Calculated properties

Calculations on Te substituting for Br in SrHBr (P4/nmm) (1 in 16) with RPBE (remark: doubtful: it includes the strain energy of another functional's geometry) yield a substitutional energy of 2.86 eV.
With MACE-MPA-0 (machine-learned potential), we obtain for an Al-for-Ge substitution in GeSi₅ (#10) (substitution level 1/4) a substitutional energy of 0.42 eV.
With MACE-MPA-0 (machine-learned potential), we obtain for an Al-for-Zn substitution in CdMg₂ZnO₄ (#38) (substitution level 1/4) a substitutional energy of -3.05 eV.
With SevenNet-0+D3(BJ) (machine-learned potential), we obtain for As substituting for Te (site 1 of 4) in WMoS2Te2 (P3m1) (1 in 12) a substitutional energy of 0.02 eV.
With GGA-PBEsol, we obtain for a P-for-S substitution (site 2 of 3) in Cd₄Zn₂S₃Se₃ (#156) (substitution level 1/9) a substitutional energy of 2.27 eV.
With PET-OMAD-S (machine-learned potential), we obtain for Al substituting for Cd (next to 3 Se and 1 Te) in Cd4SSeTe2 (R3m) (1 in 16) a substitutional energy of 0.07 eV.
With LDA, we obtain for a Hf-for-Y substitution in YCuZnP₂ (#156) (substitution level 1/6) (remark: doubtful: it includes the strain energy of another functional's geometry) a substitutional energy of 1.67 eV.
Calculations on La substituting for Ba in BaH2 (Pnma) (1 in 8) with LDA yield a substitutional energy of 0.40 eV.
Calculations on a Ge-for-As substitution in InAlAsBi (#160) (substitution level 1/7) with r2SCAN+SOC (remark: doubtful: it includes the strain energy of another functional's geometry) yield a substitutional energy of 1.06 eV.
Calculations on a Sn-for-As substitution in Ag₃AsO₄ (#218) (substitution level 1/4) with PET-MAD-S 1.6 (machine-learned potential) yield a substitutional energy of 1.04 eV.
With GGA-PBE, we obtain for Sn substituting for As in K2GeAs2 (C2/c) (1 in 12) a substitutional energy of 1.15 eV.
Calculations on a vanadium-for-W substitution (next to 2 Ge and 8 Si) in W₂MoGe₂Si₄ (#42) (substitution level 1/6) with r²SCAN yield a substitutional energy of -0.34 eV.
With rev-vdW-DF2, we obtain for a Nb-for-Mo substitution in TiMoSeTe₃ (#156) (substitution level 1/4) (remark: doubtful) a substitutional energy of -0.45 eV.
With GGA-PBEsol, we obtain for a Cd-for-Ag substitution in AgAu (#166) (substitution level 1/16) a substitutional energy of -0.25 eV.
With GGA-PBE, we obtain for a S-for-P substitution (site 2 of 3) in Zn₃PbSn₂P₆ (#115) (substitution level 1/12) a substitutional energy of -0.16 eV.
Calculations on a Mg-for-Sr substitution in calcite-type SrCO₃ (substitution level 1/8) with r²SCAN yield a substitutional energy of 1.59 eV.